Computed values

Q: What does r²SCAN molecular dynamics give for one impact of a neutral 75 eV Ar atom on bare Cu(111) slab (incident along the normal, aimed at a point 0.1 Å from the middle of the widest gap between the top atoms, on a line that passes 1.36 Å from Cu at the top and 1.47 Å from Cu at the top, slab at 0 K, at the moment of the greatest force on the projectile) (remark: one trajectory, not a mean)?
A: The force on the projectile is 55.7 eV/Å, the distance from the projectile to the nearest Cu atom is 1.42 Å, the depth of the projectile (below the host's highest atom, negative above it) is 2.90 Å and the kinetic energy of the projectile is 2.59 eV.